Calculated properties

At the r2SCAN level, Pb2CdS2Se [Cm] (+1% biaxial strain in the (001) plane) (remark: without LO-TO splitting) shows a maximum zone-center phonon frequency (no LO-TO splitting) of 257 cm-1.
According to rVV10, ordered Ta3Te1.5S0.5 [Amm2] has a mean atomic volume of 22.4 Å3/atom.
According to LDA, KNaMg2As2 [P4mm] has a compression modulus of 35 GPa.
At the HSE06+D3 level, CIN [R3m] (at 2 GPa) shows a calculated minimum vertical band gap of 5.606 eV.
At the PET-OMat-S (machine-learned potential) level, LiAg2SbS4 [I-4] (-1% uniaxial strain along [110]) (remark: without LO-TO splitting) shows a maximum zone-center phonon frequency (no LO-TO splitting) of 343 cm-1.
At the r2SCAN+rVV10 level, PtSBr2 [P21/m] (+2% biaxial strain in the (100) plane) shows a lattice parameter a of 7.424 Å, a lattice parameter b of 3.562 Å, a c-axis lattice parameter of 7.772 Å, a crystallographic density Dx of 6.388 g/cc, an average nearest-neighbour interatomic distance of 2.346 Å and a shortest bond length from Pt to its first coordination sphere of 2.309 Å.
According to HSE06, Ta3Rh5 [Cmmm] (+1.6% biaxial strain in the (001) plane) (remark: without LO-TO splitting) has a maximum zone-center phonon frequency (no LO-TO splitting) of 210 cm-1.
According to PBEsol, FeBi2 [I4/mcm] has a compression modulus of 78 GPa.
According to vdW-DF-C09, La2RhAu [Amm2] (remark: doubtful: it includes the strain energy of another functional's geometry) has an E_form of -0.72 eV per atom.
According to BLYP, FeMn2Pt2Ni4 [Immm] (remark: not the ground state; doubtful: it includes the strain energy of another functional's geometry) has an alloy formation enthalpy from the I4/mmm parent compounds FePt4Ni4 and FeMn4Ni4 of -83.08 meV/atom.
According to r2SCAN+rVV10, Rb3NaCuI5 [Imm2] has a mh* (harmonic average over directions) of 1.130 mₑ.
According to LDA, AgIn2PSe2 [I-4m2] has a C44 of 21.88 GPa, a Hill-averaged Poisson ratio of 0.375, a longitudinal sound velocity vl (polycrystalline) of 3.995 km s⁻¹, an isotropic aggregate VS of 1.787 km s⁻¹ and an elastic-constant Debye temperature TD of 202.0 K.